The reaction O-H* + Sn(NMe2)4 → O-Sn(NMe2)3* + HNMe2 (first ligand exchange) on Si(100)-(2×1), with one OH and one H on each dimer, and every OH on the same side of the row (1.18 nm² cell) was studied in rev-vdW-DF2//r2SCAN+rVV10 (remark: not checked against measurements), where its energy of adsorption before reaction, with negative values for bound states equals -1.20 eV, its reaction energy ΔE, separated reactants → separated products equals -1.25 eV, its energy of the adsorbed products relative to the separated reactants, before desorption equals -1.72 eV and its desorption energy of the volatile product equals 0.47 eV. Within PBEsol with a finer k-mesh on r2SCAN+rVV10 geometries, the Pt(111)/wz-AlN(0001)/Pt(111) heterostructure under short-circuit conditions (8 cation planes thick, fcc Pt strained to fit the film, abrupt single-domain model, with 1 N removed and 1 O added for each outermost cation at its top interface) (remark: not checked against measurements; an electrode reconstructed) is found to have a ΔE (P_up state minus P_down state) of 1.10 J m⁻². the reaction Ir(MeCp)(chd)* → Ir(cyclo[CH2CHCHCHCHCH])(MeCp)* + H* on Ir(211) precovered with 7.7 O per nm² (1.82 nm² cell, chd: 1,3-cyclohexadiene) was studied in RPBE//rev-vdW-DF2 (remark: the barrier may be far too high, as the path may not begin at the reactant's lowest pose), where its transition-state energy referenced to the vapour-phase reactant equals 3.43 eV. Within HSE06 on r2SCAN geometries, a Ga atom (bonded to 4 O; 3.66 Å from the defect) at an O vacancy holding two H (charge +2; as one H on metal and a hydroxyl; the missing O was bonded to 3 Ga; nearest metals Ga at 1.8 Å, Ga at 2.1 Å, Ga at 2.1 Å, Ga at 3.1 Å and Ga at 3.6 Å) in a-In-Ga-O (cation ratio In:Ga = 1:5) (remark: such values missed their lab check; a learned potential made the glass) is found to have a ⁷¹Ga NMR quadrupolar coupling parameter C_Q of 20.6 MHz. the reaction HCOOH* → CHOH* + O* on Mo(321) precovered with 2.7 CH2CHCH2 per nm² (1.11 nm² cell) was studied in r2SCAN+rVV10//rev-vdW-DF2 (remark: the same calculation in rev-vdW-DF2 missed its lab check on clean surfaces' barriers), where its forward barrier E_a,fwd, referenced to the adsorbed reactant equals 0.28 eV, its reverse activation barrier from the separately adsorbed products equals 1.26 eV and its transition-state destabilization relative to the clean surface, both energies referenced to the gas (positive = less stable) equals 0.01 eV. The titanium–scandium complex (Ti_Al–Sc_Al) in AlN (aluminum nitride) (charge 0, spin 1/2, about Cs symmetry, nucleus: Al with 4 N at 1.87 to 1.90 Å, 3.16 Å from the atom with the most spin, mean of 2 alike) was studied in hybrid DFT (HSE06), where its ²⁷Al C_Q equals 1.78 MHz, its asymmetry parameter η equals 0.67, its site spin magnetisation (Voronoi-cell integration) equals 0.004 electrons, its s-projected spin magnetization within the atom's PAW sphere equals 0.002 electrons and its p contribution to the site's PAW-sphere spin magnetisation equals 0.002 electrons. A surface W atom (bonded to 10 W, and to 3 C of the adsorbate; level with the adsorbate-free surface's top heavy atom) beside intact adsorbed ZrCp(NMe2)3 on bare W(110) surface (coverage 0.88 per nm²) was studied in r2SCAN on r2SCAN+rVV10 geometries (remark: partly dissociated, with a bond stretched by over 18%), where its ground-state Bader charge of W equals 0.37 e and its q_Bader(W) with the core hole (hole charge included) equals -0.22 e. Within RPBE//rev-vdW-DF2, CH3CH2OH adsorbed on Ru(0001) precovered with 3.1 Me-amd per nm² (1.59 nm² cell, Me-amd: N,N'-dimethylacetamidinate) (remark: the same calculation in rev-vdW-DF2 missed its lab check on clean surfaces) is found to have an E_ads (negative if bound) of 0.78 eV. The reaction O-H* + O-AlBr2* → (O)2AlBr* + HBr (later ligand exchange; following O-H* + AlBr3 → O-AlBr2* + HBr; the grafted Al is bonded to one O and two OH of the surface) on α-phase Al2O3(0001) surface after hydroxylation, with an areal density of bridging OH of 15.3 nm⁻² (1.37 nm² cell) was studied in transition-state theory on HSE06-D3(BJ)//r2SCAN+rVV10 (remark: r2SCAN+rVV10 missed its lab check on barriers; the products lie above the transition state), where its log10(k/s⁻¹) at 100 °C equals 7.9, its log10(k/s⁻¹) at 200 °C equals 8.9, its log10(k/s⁻¹) at 300 °C equals 9.5 and its log10(k/s⁻¹) at 400 °C equals 10.0. The reaction O-Hf(C5H5)(NMe2)2* + H2O → O-Hf(C5H5)(NMe2)(OH)* + HNMe2 (co-reactant's ligand exchange; following O-H* + HfCp(NMe2)3 → O-Hf(C5H5)(NMe2)2* + HNMe2; the grafted Hf is bonded to two O of the surface) on amorphous InGaZnO4 with 6.9 OH/nm² (1.16 nm² cell) was studied in r2SCAN+rVV10 (remark: this method missed its lab check on barriers; a higher saddle may lie on the way; a lower path may exist; one patch of a glass that a learned potential made; the saddle may be that of another motion), where its transition-state energy relative to the adsorbed state equals 0.76 eV, its apparent barrier referenced to separated reactants equals -0.23 eV and its ΔE‡_rev (adsorbed products) equals 1.09 eV. aqueous [Pt(C2H8N2)(OH)4] (octahedral, singlet, ligand bound by 2 amine N; ligand, in any protonation state: ethylenediamine) was studied in ωB97M-V/SMD//B3LYP-D4 with 12 explicit outer waters, where its summed IAO partial charge of the outer waters equals -0.42 e. The band of the symmetric C-H stretch of CH3 bonded to N (one mode per cell) at the reacting site before the step O-Hf(NEtMe)(OH)2* + H2O → O-Hf(OH)3* + HNEtMe (earlier: Hf(NEtMe)4 binds at O-H and loses NEtMe as HNEtMe, then H2O replaces the grafted group's NEtMe with OH, releasing HNEtMe (twice)) on OH-terminated α-cristobalite SiO2(101) with 4.9 single Si-OH groups per nm² (1.6 nm² cell) was studied in r2SCAN+rVV10, where its mean internuclear distance r of the bonds taking part in the stretch equals 1.099 Å and its Cartesian interatomic force constant along the bond equals 27.9 eV/Å². In substituting for P near the pseudomorphic In0.5Ga0.5As/InP(001) interface (2.1 Å into the InP from interface 1, at a site bonded to 4 In) was studied in hybrid DFT (HSE06) (remark: one site in one model), where its total spin moment in charge state +1 equals 1 μ_B, its shortest bond length of the In atom, to In, charge state +1 equals 2.702 Å, its IAO charge on the indium atom (q = +1) equals -0.04 e and its maximum Hirshfeld spin moment on a single atom (In), charge state +1 equals 0.27 μ_B. The reaction Si-N + HCl → Si-Cl + H-N of one molecule with one Si-N bond in non-crystalline SiCN hydrogenated to 21 at.% H (cell formula Si46N32C26H28) (mean over 2 typical bonds) was studied in r2SCAN+rVV10 (remark: barely checked against measurements; the glass is a bond-switching model; this glass's gap and easiest reactions may be those of defects; probably about 0.2 eV too low, to judge by coupled cluster on molecules; many such bonds gave no path; the molecule may have easier ways to react; at some sites the attacked bond doesn't fully break), where its transition state energy E_TS (referenced to the free gas and pristine glass) equals 0.78 eV and its activation barrier ΔE‡ referenced to the molecule's most stable precursor state at the bond equals 0.58 eV. Within DD-r2SCAN, the zinc–magnesium complex (Zn_Ga–Mg_Ga) in β-gallium(III) oxide (C2/m) (in its lowest form at each charge) (remark: the spin is unsure; the supercell may bias an open shell's anisotropy; not checked against measurements) is found to have a strain derivative of the formation energy in charge state 0 under tensile biaxial strain in the (001) plane of -185 meV/% and a ∂E_form/∂ε for [100] uniaxial loading with free lateral relaxation, tensile strain positive, charge 0 of -83 meV/%. Within HISS, S at an O vacancy near the interface of SiO2 with the polar faces of 4H-SiC (0.9 Å into the amorphous SiO2 from interface 1, the Si face, (0001), of 4H-SiC against SiO2) (remark: one site in one model; not checked against measurements) is found to have a passivation reaction energy (negative if exothermic) exchanging atoms with orthorhombic S8 (Fermi level at mid-gap of 4H-SiC) of -0.88 eV and a passivation reaction energy (negative if exothermic) from H2S, releasing H2 (Fermi level at mid-gap of 4H-SiC) of -0.38 eV. Within DFT (r2SCAN), the hydrogen–magnesium complex (H_i–Mg_Ti) in rutile titanium dioxide (P4_2/mnm) (charge -1, atom: O with 1 H at 0.98 Å, 1 Mg at 2.07 Å and 2 Ti at 2.09 Å, 1.0 Å from the defect) is found to have a ground-state Bader charge of O of -1.35 e and a change in O Bader charge relative to the perfect crystal of -0.18 e. the gas-phase dissociative ionization e⁻ + Hf(NMe2)3(OSiH3) → Hf(NMe2)3 + SiH3O⁺ (rearranged) + 2 e⁻ was studied in B2GP-PLYP-D3(BJ)//ωB97X-D3(BJ) (remark: not checked against measurements), where its thermochemical threshold at 0 K equals 12.42 eV. The nitrogen–aluminum complex (N_O–Al_Zr) in monoclinic zirconium dioxide (P2_1/c) (charge +3, spin 1/2, on the O site with 3 Zr at a mean 2.09 Å, about C1 symmetry, nucleus: O with 1 N at 1.35 Å and 2 Zr at 2.19 to 2.31 Å, 1.35 Å from the atom with the most spin) was studied in r2SCAN on HSE06 geometries (remark: in a test radical the isotropic part was over 25% off the all-electron value), where its isotropic part of the ¹⁷O hyperfine tensor equals -18.3 MHz and its ¹⁷O anisotropic HFCC A_aniso (A∥ = A_iso + 2A_aniso) equals -21.3 MHz. Within harmonic transition-state theory on optB88-vdW//rev-vdW-DF2, N2H4* dissociation to NH2NH* and H* on the Rh(111) surface at a Cp precoverage of 1.3 nm⁻² (1.57 nm² cell) (remark: the same calculation in rev-vdW-DF2 missed its lab check on clean surfaces' barriers) is found to have a base-10 logarithm of the forward reaction rate constant in s⁻¹ at 200 °C of 6.8, a base-10 logarithm of the forward reaction rate constant in s⁻¹ at 300 °C of 7.9, a base-10 logarithm of the forward reaction rate constant in s⁻¹ at 400 °C of 8.6 and a 300 °C reverse rate constant per site at unit coverages, log10(k/s⁻¹) of 3.7. Within HSE06 on r2SCAN geometries, an In atom (bonded to 6 O; 3.86 Å from the defect) at an O vacancy (charge 0; the missing O was bonded to 1 In and 2 Zn; nearest metals Zn at 1.6 Å, In at 1.6 Å, Zn at 1.9 Å, Ga at 3.4 Å and Ga at 3.6 Å) in a-InGaZnO (In:Ga:Zn = 1:2:1) (remark: such values missed their lab check, which had only other elements; a learned potential made the glass) is found to have a ¹¹⁵In C_Q of -76 MHz. gaseous In(OH)(Me-amd)2 (name: bis(N,N'-dimethylacetamidinato)(hydroxo)indium) was studied in binary-encounter-Bethe (BEB) theory on G0W0 levels//ωB97X-D3(BJ) (remark: not checked against measurements), where its electron collisional ionisation rate coefficient in a Maxwellian plasma with kT_e = 2 eV equals 1.4e-15 m³/s, its electron collisional ionisation rate coefficient in a Maxwellian plasma with kT_e = 3 eV equals 9.5e-15 m³/s, its electron collisional ionisation rate coefficient in a Maxwellian plasma with kT_e = 5 eV equals 5.5e-14 m³/s and its electron collisional ionisation rate coefficient in a Maxwellian plasma with kT_e = 10 eV equals 2.7e-13 m³/s. t-phase ZrO2 (P42/nmc) with 6.25% Pr (cation-site basis) and 1.56% compensating O vacancies (O-site basis) (stress-free, one quasi-random Zr30Pr2O63 cell) was studied in r2SCAN+rVV10 (remark: this method missed its lab check), where its energy referenced to the polar Pca21 structure equals 0.0 meV per formula unit. the aqueous half-reaction [TiF3(OH)(H2O)2] + H⁺ + e⁻ ⇌ [TiF3(H2O)3] was studied in PBE0-D3(BJ)/SMD//B3LYP-D4 with 12 explicit outer waters (remark: the method's mean absolute error on like measurements is 0.19 V), where its E°_red (vs. SHE) equals 0.11 V. Within DFT-LDA, perovskite SrTiO3 with 2 Na for Sr and 1 O vacancy in 8 formula units (lowest arrangement found, stress-free, space group Pm, pseudocubic axes a ≤ b ≤ c) (remark: not checked against measurements; its symmetry isn't settled) is found to have a cell parameter a of 3.836 Å, a lattice parameter b of 3.837 Å, a c of 3.849 Å, a unit-cell volume per formula unit (V/Z) of 56.67 Å³ and an average inter-octahedral bond angle at the shared anions of 170.5 °. a bilayer of α-In2Se3-type Al2Se3 (fourfold side down) on α-In2Se3-type Al2Se3 (fourfold side up) midway between AcBbA BaAcB and AcBbA CbBaC stacking (sites lettered from the bottom, anions in capitals) was studied in r2SCAN+rVV10 (remark: not checked against measurements), where its energy relative to AcBbA BaAcB stacking equals 12.65 meV per unit cell and its vdW gap d_vdW (atomic plane to atomic plane) equals 3.502 Å. Within rev-vdW-DF2, an ordered monolayer of the silanetriol C2H8O3Si (O-H* + R-Si(OH)3 → O-Si(OH)2R* + H2O, R = ethyl) on (0001) face of 4H-SiC fully covered with OH, one on each surface Si atom (remark: this kind of calculation missed its lab check; on the hexagonally stacked one of this polytype's two terraces; the silanes aren't cross-linked) is found to have a surface density that minimises the energy per adsorbed molecule (3.49, 4.07 and 4.88 compared) of 3.49 molecules/nm². Aluminum at the tin position in tetragonal rutile tin dioxide was studied in hybrid DFT (HSE06) (remark: the carriers may be the host's own; a charge may not be stable; a further charge may be stable; not checked against measurements), where its most positive stable charge state equals 3 e. substitutional P_Si at the coincidence-site interface of C54-structure TiSi2(001) with bcc-Ta(110) (substituting for Si 0.7 Å from the interface plane, one solute atom per 1.18 nm², matched at 6:15 surface cells, rotated by 10.7°, Ta strained by 1.6% and 0.2%, with a the shortest axis and c the longest) was studied in DFT (r2SCAN) (remark: not checked against measurements; an idealized interface, with no sites tried inside the Ta), where its solute segregation energy, referenced to a substitutional site in bulk TiSi2 (negative values favour segregation) equals -0.23 eV. Interstitial H next to interstitial O in zinc-blende SiGe (F-43m) (an ordered alloy, net spin 0 μB at charge +1 and 1 μB at charge 0, in a metastable form at charge +1) was studied in DFT (r2SCAN) (remark: one charge is never the lowest (negative U); one vibration describes it poorly; such values missed their lab check), where its energy of the effective phonon mode at charge +1, 1D configuration coordinate for the +1/0 transition equals 37 meV, its electron–phonon coupling strength (Huang–Rhys factor) in charge state 0, from the geometry of charge state +1 equals 4.0, its energy of the effective phonon mode at charge 0, 1D configuration coordinate for the +1/0 transition equals 41 meV and its full width at half maximum of the emission band at 0 K for electron capture at charge +1 equals 0.03 eV. Within hybrid DFT (HSE06), W substituting for Ga together with added H near the amorphous SiO2/amorphous InGaZnO4 interface (structural model 2) (1.8 Å into the amorphous InGaZnO4 from interface 1) (remark: one site in one model; the passivant doesn't stay bonded at the defect) is found to have a total spin moment in charge state +2 of 0.00 μ_B. HfO2 (polar orthorhombic, No. 29) doped with Y and V on 9.38% and 9.38% of the cation sites respectively (stress-free, one quasi-random Hf26Y3V3O64 cell, uniform polarization reversal with the polar and spacer layers swapping roles) was studied in r2SCAN+rVV10, where its average displacement of the anions with respect to the cations equals 0.471 Å and its path-averaged dynamical charge of the anion equals -1.97 e.